DFT results

With RPBE//rev-vdW-DF2, we obtain for N2H4* → NH2NH* + H* on EtCp-precovered Rh(111) (1.9 EtCp/nm²) (slab area 1.57 × 10⁻¹⁴ cm² per cell) (remark: not checked against measurements) a reaction energy for separately adsorbed reactants and products of -0.10 eV. With optB88-vdW//rev-vdW-DF2, we obtain for the reaction (MeCp)* + O* → cyclo[C(CH2)CHCHCHCH]* + OH* on Ir(100) (remark: not checked against measurements) a reaction energy for separately adsorbed reactants and products of -0.43 eV. With r2SCAN+rVV10//rev-vdW-DF2, we obtain for *N2H4 → *NH2NH + *H on CH3*-precovered Ru(0001), 5.9 CH3* nm⁻² (slab area 1.02 × 10⁻¹⁴ cm² per cell) (remark: not checked against measurements) a reaction energy for separately adsorbed reactants and products of -0.55 eV.